DFT results

crystal, space group, case, functional, remark, result
Ti₃PdAl₂, -, "(100) film, approximately 10 Å in thickness, {110}-oriented with respect to the parent tetragonal axes", DFT (PBEsol), -, electronic DOS in a window of about ±0.2 eV centered on the Fermi energy 1.271 states/eV per atom
Ti3Cu4Si2, P-62m, "(10-10) surface, 20.9 Å film", HSE06 hybrid DFT, -, electronic DOS in a window of about ±0.2 eV centered on the Fermi energy 0.338 states/eV per atom
HfN(101̄0) slab, "P6₃/mmc, hexagonal", thickness t = 8.1 Å, r2SCAN meta-GGA, doubtful, electronic DOS in a window of about ±0.2 eV centered on the Fermi energy 0.318 states/eV per atom
HfTiAuN, "Cmcm, orthorhombic", -, rev-vdW-DF2, -, electronic DOS in a window of about ±0.2 eV centered on the Fermi energy 0.330 states/eV per atom
Hf2Ga5, P4/mbm, "(100) surface, 9.3 Å film", DFT (PBEsol), -, electronic DOS in a window of about ±0.2 eV centered on the Fermi energy 0.741 states/eV per atom
VWFe₂, "P4/mmm, tetragonal", -, HSE06 hybrid DFT, -, electronic DOS in a window of about ±0.2 eV centered on the Fermi energy 0.280 states/eV per atom; ⟨vF⟩ 6.037 10⁵ m/s
MoNiSi(001) slab, "Pnma, orthorhombic", thickness t = 10.4 Å, DFT (PBEsol), -, electronic DOS in a window of about ±0.2 eV centered on the Fermi energy 0.738 states/eV per atom
WRhNi6, I4/mmm, -, r2SCAN meta-GGA, -, electronic DOS in a window of about ±0.2 eV centered on the Fermi energy 0.966 states/eV per atom; spin polarization near EF -39.48 %; maximum spin magnetic moment on a single atom 0.646 μB